Calculated properties

[transition-state theory on rev-vdW-DF2//r²SCAN+rVV10] pristine W(110), reaction C5HF6O2* + H2O → Hhfac + OH* at a full inhibitor layer of hexafluoroacetylacetone (enol) (bound by Hhfac → C5HO2F6* + ½ H2; 2.0 per nm²), lateral cell area 1.48 nm², under 10 Pa of gas (remark: r2SCAN+rVV10 missed its lab check on layers' densities and losses): log10 of the site-normalised net rate (s⁻¹) at 150 °C, parallel reactions not considered = -23.0, log10 of the site-normalised net rate (s⁻¹) at 250 °C, parallel reactions not considered = -17.0, log10 of the site-normalised net rate (s⁻¹) at 350 °C, parallel reactions not considered = -13.0, log10 of the site-normalised net rate (s⁻¹) at 450 °C, parallel reactions not considered = -10.1